DFT results

Compound; Case; Functional; Remark; Isotropic ¹⁷O hyperfine coupling [MHz]; Principal ¹⁷O hyperfine value (smallest in size) [MHz]; Principal ¹⁷O hyperfine value (middle in size) [MHz]; Principal ¹⁷O hyperfine value (largest in size) [MHz]
amorphous InGaZnO4; "O atom (neighbours Ga at 1.94 Å (which has 4 O), In at 2.25 Å (4 O), In at 2.27 Å (4 O), In at 2.27 Å (6 O); 2.82 Å from the defect) at an O vacancy (charge +1; the missing O was bonded to 2 In and 1 Zn; nearest metals In at 1.9 Å, In at 2.2 Å, Zn at 2.5 Å, Ga at 3.4 Å and Ga at 3.6 Å)"; LAK on r²SCAN geometries; "not checked against measurements; a learned potential made the glass; this form is never the stable one in HSE06"; -130; -108; -109; -174